First-principles data

1. m-zirconium dioxide, Au$_{Zr}$ defect, charge 0, spin 1/2, about C1 symmetry, nucleus: Zr with 7 O at 2.08 to 2.18 Å, 2.08 Å from the atom with the most spin: DD-PBE0 on HSE06 geometries (remark: this charge is never the stable one; the isotropic part is numerically unsure by about 3 MHz; the isotropic part lacks core polarization) ⁹¹Zr Fermi contact term A$_{iso}$ 12.8 MHz